Crystal; Case; Functional; Remark; Result
an O vacancy near the interface of amorphous ZrO2 on amorphous Al2O3; 0.6 Å into the amorphous ZrO2 from interface 2, at a site bonded to 1 Al + 3 Zr; TASK; "one site in one model; a nearby site is lower; a lower state of another sort isn't counted; a lower structure may be missing; the same calculation in HSE06 missed its lab check"; (+2/0) charge transition level above the VBM of amorphous ZrO2 3.07 eV
H interstitial near the amorphous ZrO2/amorphous SiO2 interface; site in a-SiO2 at 0.8 Å from interface no. 1, bound to 1 O in the +1 state and to 1 Zr in the -1 state; HSE06; "one site in one model; includes a wider rearrangement of the stack; not converged with the cell's size; its depth differs with its charge; this method missed its lab check"; "(+1/-1) charge transition level above the VBM of amorphous ZrO2 3.65 eV; E_CBM(a-ZrO2) − ε(+1/-1) 1.41 eV; (+1/-1) charge transition level above the VBM of amorphous SiO2 4.43 eV; E_CBM(a-SiO2) − ε(+1/-1) 3.05 eV"